Computed values

crystal & symmetry & method & remark & energy of mixing from YCuSnS3 and YCuSnSe3 in the Ama2 structure [meV/atom] \\
\hline
Y2Cu2Sn2Se5S & P1, No. 1 & optB88-vdW & doubtful: it includes the strain energy of another functional's geometry & 1.875 \\